Calculations on an unsupported ultrathin film of rutile-phase TiO2 (P42/mnm) consisting of 6 cation planes parallel to (101) (2×1 cell, with 2 NH3 taken up on each face per 50 Å² cell) with r2SCAN on r2SCAN+rVV10 geometries (remark: not checked against measurements; these methods wrongly put other TiO2 phases below rutile) yield an energy relative to bulk rutile (P42/mnm) and isolated NH3 at 0 K of 108.6 meV per cation.